We ran r2SCAN meta-GGA on Al2CuSc (Fm-3m) and found that its net spin moment is 0.00 μ_B/atom.
When Pr2IrAg (P4/mmm) is calculated with r2SCAN meta-GGA (remark: 4f moments left out), the net spin moment is 0.00 μ_B/atom.
When MgCu32Sr15O32 (C2) is calculated with B3LYP, the net spin moment is 0.00 μ_B/atom.
When Ti3C2Sb (P63/mmc) is calculated with r2SCAN meta-GGA, the net spin moment is 0.00 μ_B/atom.
When Ga9Ru2Ba (P6/mmm) is calculated with r2SCAN meta-GGA, the net spin moment is 0.00 μ_B/atom.
We ran r2SCAN meta-GGA on Nb3Ta4Ba2O8S2 (I4/mmm) and found that its net spin moment is 0.00 μ_B/atom.
We ran r²SCAN+rVV10 on K2ZnN4 (Pbam) and found that its net spin moment is 0.00 μ_B/atom.
We ran GGA-PBEsol on TiCr3Mg4N8 (R-3m) and found that its net spin moment is 0.00 μ_B/atom.
We ran r2SCAN meta-GGA on Ga4Sc2O9 (P63cm) and found that its net spin moment is 0.00 μ_B/atom.
We ran r2SCAN meta-GGA on PdZrSc (P4/nmm) (remark: the magnetic order is undecided) and found that its net spin moment is 0.25 μ_B/atom.
When CdW2 (Cmme) is calculated with r2SCAN meta-GGA, the net spin moment is 0.00 μ_B/atom.
When Ga2Pt5Sc (I4/mmm) is calculated with r2SCAN meta-GGA, the net spin moment is 0.00 μ_B/atom.
When Ru2ThP2 (P3221) is calculated with r2SCAN meta-GGA, the net spin moment is 0.00 μ_B/atom.
When ZnK2H2Te (Pmmn) is calculated with r²SCAN+rVV10, the net spin moment is 0.00 μ_B/atom.
We ran r²SCAN+rVV10 on TaLi3Te4 (I-42m) and found that its net spin moment is 0.00 μ_B/atom.
We ran r2SCAN meta-GGA on WSi2P4 (P63/mmc) and found that its net spin moment is 0.00 μ_B/atom.